First-principles data

Q: What does r²SCAN give for ThCr2Si2-type LaPd$_{2}$As$_{2}$?
A: The bulk resistivity at room temperature is 41.4 μΩ cm.

Q: What does r²SCAN give for Rh$_{2}$Sb [Fm-3m]?
A: The bulk resistivity at room temperature is 5.3 μΩ cm.

Q: What does r²SCAN give for CaGa2 [Imma]?
A: The bulk resistivity at room temperature is 33.3 μΩ cm.

Q: What does GGA-PBEsol give for CaNiAsH2 [P-6m2]?
A: The bulk resistivity at room temperature is 18.8 μΩ cm.